First-principles data

Within PBE0-D3(BJ)//ωB97X-D3(BJ), the gas-phase dissociative ionization e⁻ + tBuNH2 → NHtBu + H⁺ + 2 e⁻ (parent molecule: tert-butylamine) is found to have a thermochemical threshold E_th(0 K) of 17.74 eV.
Within ωB97M-V//ωB97X-D3(BJ), the gas-phase dissociative electron attachment e⁻ + HfH(NMe2)3 → HfH(NMe2)2 + NMe2⁻ (remark: not checked against measurements) is found to have a thermochemical threshold E_th(0 K) of 3.86 eV.